Compound & Case & Functional & Remark & Result \\
\hline
isolated neutral Cd–Tl atom pair & lowest electronic state found, spin-unrestricted & scalar-relativistic Hartree-Fock & unlike r2SCAN's & N↑ − N↓ at 1.6 Å separation 3; N↑ − N↓ at 1.8 Å separation 3 \\
amorphous SiO$_{2}$ with 4.1 OH/nm² & reaction O-H* + O-AlMeCl* → (O)2AlCl* + CH4 (later ligand exchange; following O-H* + AlMe2Cl → O-AlMeCl* + CH4; the grafted Al is bonded to one O and one OH of the surface), 1.45 nm² cell & RPBE//r2SCAN+rVV10 & r2SCAN+rVV10 missed its lab check on barriers; one patch of a glass that a learned potential made & forward activation energy 1.29 eV; reverse activation energy from the adsorbed products 1.48 eV \\
a-InGaZnO (In:Ga:Zn = 3:1:2) & Ga atom (neighbours O at 1.83, 1.86 and 1.93 Å; H at 1.58 Å; nearest metal Zn at 2.98 Å; 1.58 Å from the defect) at interstitial H (charge -1; as H on metal; nearest metals Ga at 1.6 Å, In at 2.2 Å, Zn at 3.2 Å, Zn at 3.3 Å and Zn at 3.3 Å) & r2SCAN & not checked against measurements; a learned potential made the glass; usually not the lowest form at this charge; without the cell's charged background, about 0.2 eV higher per unit of positive charge; with the core hole its sign may differ & initial-state Ga 1s core-level shift (CLS) from the mean Ga binding energy in the defect-free film -0.15 eV; initial-state chemical shift of the Ga 1s XPS binding energy from the same atom's defect-free value 0.10 eV \\
gas-phase dissociation SiF3(acac) → SiF2(acac) + F & acac: acetylacetonato & r2SCAN-D4//ωB97X-D3(BJ) & not checked against measurements & bond strength (BDE, 0 K) 4.99 eV \\